Computed values

compound, system, method, remark, energy relative to AbC AbC stacking [meV per unit cell], interlayer spacing between the facing atomic planes [Å], electrostatic potential step (vacuum above minus below) [mV]
"HfSSe-on-HfSe₂ heterobilayer at a fractional upper-layer shift of 7/12 of the long unit-cell diagonal from the AbC CaB registry, HfSSe ordered S-Hf-Se bottom to top", "sites lettered from the bottom, anions in capitals, strained to a common lattice, AbC AbC is at 1/3", r²SCAN+rVV10, not checked against measurements, 25.11, 3.241, -80.8
a bilayer of ZrSSe (S-Zr-Se from the bottom) on ZrSe2 midway between AbC AbC and AbC BcA stacking, "sites lettered from the bottom, anions in capitals, strained to a common lattice", r²SCAN+rVV10, not checked against measurements, 25.52, 3.199, -87.7
a bilayer of SnSSe (Se-Sn-S from the bottom) on SnS2 in AbC CaB stacking, "sites lettered from the bottom, anions in capitals, strained to a common lattice", DFT (LDA), not checked against measurements, 83.87, 3.654, -310.3